DFT results

Compound & Case & Theory & Remark & Optical permittivity along a & Optical permittivity along b & Optical permittivity along c \\
\hline
anatase polymorph of TiO2 with 1 Zn and 1 W incorporated substitutionally at Ti sites for every 16 formula units & most stable arrangement identified, unstressed, Pmm2 (No. 25), ideal anatase frame with a ≤ b & DFT-PBEsol & the same calculation in PBEsol on the r2SCAN+rVV10 structure missed its lab check & 6.70 & 6.63 & 6.01 \\
rutile TiO2 with 1 Zn for Ti and 2 Sb for Ti in 16 formula units & lowest arrangement found, stress-free, space group Fmm2, the ideal rutile cell's axes a ≤ b & DFT (LDA) & the same calculation in PBEsol on the r2SCAN+rVV10 structure missed its lab check; the rutile cell can't hold a distortion that may lower it & 6.68 & 6.68 & 7.83 \\
(111) CaTiO3/CaHfO3 perovskite SL & layers 3 and 1 cation planes thick, unstressed P21/c cell, pseudo-cubic axes ordered a ≤ b ≤ c & DFT (LDA) & the same calculation in PBEsol on the r2SCAN+rVV10 structure missed its lab check & 5.75 & 5.77 & 5.77 \\
rutile TiO2 with 1 Er for Ti and 1 Ta for Ti in 16 formula units & lowest arrangement found, stress-free, space group Cm, the ideal rutile cell's axes a ≤ b & DFT-PBEsol & the same calculation in PBEsol on the r2SCAN+rVV10 structure missed its lab check; the rutile cell can't hold a distortion that may lower it & 6.87 & 6.87 & 7.96 \\
layered perovskite Sr5Ti4O13 (Ruddlesden-Popper type) with Ba occupying 1 of the Sr sites in every 2 formula units & stress-free, space group Amm2, the ideal Ruddlesden-Popper cell's axes a ≤ b & PBEsol on r2SCAN+rVV10 geometries & this method missed its lab check; its symmetry isn't settled & 5.92 & 5.92 & 5.69 \\
perovskite-phase SrTiO3 with Ca occupying 1 of the Sr sites and Zr occupying 1 of the Ti sites in 8 formula units & stress-free P1 structure, one SQS configuration, axes of the pseudocubic cell with a ≤ b ≤ c & PBEsol on r2SCAN+rVV10 geometries & this method missed its lab check & 5.82 & 5.87 & 5.76 \\
(001) BaTiO3/BaSnO3 perovskite SL & 3 and 1 cation planes in turn, stress-free, space group Amm2, pseudocubic axes a ≤ b & DFT (LDA) & the same calculation in PBEsol on the r2SCAN+rVV10 structure missed its lab check; its symmetry isn't settled & 5.52 & 5.52 & 5.73 \\